Calculated properties

| Crystal | Symmetry | System | Functional | Remark | Result |
|---|---|---|---|---|---|
| InGaZnO4 | P2/m | Co on Ga's site, with its cations ordered, net spin 4 μB at charge 0 and 3 μB at charge -1 | DD-r2SCAN | such barriers missed their lab check, and real ones can be far lower | classical activation energy for electron capture at charge 0, from the CC diagram 0.04 eV; nonradiative electron capture barrier in the Marcus approximation, charge state 0 before capture 0.04 eV; classical h⁺ capture barrier (CCD curve crossing, q$_{initial}$ = -1) 0.52 eV; Marcus-theory energy barrier to hole capture, initial charge -1 0.46 eV |
| AlMo$_{3}$ | Pm$\bar{3}$n | interstitial Cl, HCl/H$_{2}$ atmosphere at 1 bar per gas, in the absence of compound formation | RPBE on rescaled r2SCAN geometries | not checked against measurements | log10 of the chlorine solubility (atoms per host atom) at 100 °C -104.8; log10 of the chlorine solubility (atoms per host atom) at 400 °C -60.4; log10 of the chlorine solubility (atoms per host atom) at 800 °C -39.8 |